At the transition-state theory on ωB97M-V//r2SCAN+rVV10 level, the reaction O-H* + O-TiCl3* → (O)2TiCl2* + HCl (later ligand exchange; following O-H* + TiCl4 → O-TiCl3* + HCl; the grafted Ti is bonded to one O and one OH of the surface) on hydroxylated anatase TiO2(001), with 4.7 terminal OH per nm² (1.28 nm² cell) (remark: r2SCAN+rVV10 missed its lab check on barriers) shows a log10 of the rate constant in s⁻¹ at 100 °C of 5.5, a log10 of the rate constant in s⁻¹ at 200 °C of 7.1, a log10 of the rate constant in s⁻¹ at 300 °C of 8.1 and a log10 of the rate constant in s⁻¹ at 400 °C of 8.8.